{"formula": "Bi2FeAlO6", "sg": "R3", "case": "+1.5% (0001) biaxial strain", "xc": "WC", "largest spin moment on one atom [μB]": 3.711}
{"formula": "orthorhombic perovskite calcium manganate", "case": "magnetic ordering: ferromagnetic", "xc": "r2SCAN", "largest spin moment on one atom [μB]": 2.784, "measured": "CaMnO3 (perovskite, Pnma): ordered moment 2.7 μB (for Mn, 97% of Mn as Mn4+)"}
{"formula": "gadolinium orthogallate", "sg": "R3c", "xc": "WC", "largest spin moment on one atom [μB]": 6.910}
{"formula": "HfV2Ni9", "sg": "R-3m", "xc": "PBE", "largest spin moment on one atom [μB]": 0.460}